First-principles data

[r2SCAN with semicore states] low-density non-crystalline InGaZnO4 (mass density 5.53 g/cm³), O atom (bonded to 1 Ga and 3 Zn at 1.88 to 2.04 Å), defect-free, quenched sample 8 (remark: such values missed their lab check; a learned potential made the glass): C_Q(¹⁷O) = -2.02 MHz
[HSE06 on r2SCAN geometries] amorphous InGaZnO_x (In/Ga/Zn molar ratio 1/4/1), O atom (bonded to 2 Ga and 1 Zn; to 1 In, 1 Ga and 2 Zn without the defect; 3.48 Å from the defect) at an O vacancy (charge +2; the missing O was bonded to 1 In and 2 Ga; nearest metals Ga at 2.6 Å, In at 2.7 Å, Ga at 3.1 Å, Ga at 3.3 Å and Zn at 3.4 Å) (remark: such values missed their lab check; a learned potential made the glass; includes a lasting rearrangement of the glass): C_Q(¹⁷O) = -5.77 MHz
[HSE06 on r2SCAN geometries] amorphous InGaZnO_x (In/Ga/Zn molar ratio 4/1/1), O atom (bonded to 2 In and 2 Ga at 1.91 to 2.39 Å), defect-free, quenched sample 1 (remark: such values missed their lab check; a learned potential made the glass): C_Q(¹⁷O) = 4.56 MHz
[LAK on r2SCAN geometries] amorphous In-Ga-Zn oxide (In:Ga:Zn = 5:1:3), O atom (bonded to 3 In and 1 Zn at 1.97 to 2.52 Å), defect-free, quenched sample 1 (remark: such values missed their lab check; a learned potential made the glass): C_Q(¹⁷O) = 3.76 MHz
[HSE06 on r2SCAN geometries] amorphous InGaZnO_x (In/Ga/Zn molar ratio 3/1/2), O atom (bonded to 1 In and 3 Zn; 3.86 Å from the defect) at an O vacancy holding two H (charge +2; as one H on metal and a hydroxyl; the missing O was bonded to 2 In and 1 Ga; nearest metals Ga at 1.8 Å, In at 2.2 Å, In at 2.4 Å, Ga at 3.4 Å and Zn at 3.5 Å) (remark: such values missed their lab check; a learned potential made the glass; the sign means little, as η is near 1): C_Q(¹⁷O) = -2.86 MHz
[HSE06 on r2SCAN geometries] amorphous In-Ga-Zn oxide (In:Ga:Zn = 5:1:6), O atom (bonded to 2 In and 2 Zn; to 2 In and 1 Zn without the defect; 3.09 Å from the defect) at an O vacancy (charge 0; the missing O was bonded to 2 In, 1 Ga and 1 Zn; nearest metals Ga at 1.6 Å, In at 1.8 Å, Zn at 2.3 Å, In at 2.7 Å and In at 3.5 Å) (remark: such values missed their lab check; a learned potential made the glass): C_Q(¹⁷O) = -4.35 MHz
[HSE06 on r2SCAN geometries] amorphous InGaZnO_x (In/Ga/Zn molar ratio 1/3/2), O atom (bonded to 1 In and 3 Zn; 2.78 Å from the defect) at interstitial H (charge +1; as a hydroxyl; nearest metals Zn at 2.4 Å, Zn at 2.5 Å, Ga at 2.6 Å, Zn at 2.7 Å and In at 2.7 Å) (remark: such values missed their lab check; a learned potential made the glass): C_Q(¹⁷O) = -1.13 MHz
[LAK on r2SCAN geometries] amorphous In-Ga mixed oxide with a molar In-to-Ga ratio of 1:5, O atom (bonded to 3 Ga at 1.85 to 1.96 Å), defect-free, quenched sample 2 (remark: such values missed their lab check; a learned potential made the glass): C_Q(¹⁷O) = 3.71 MHz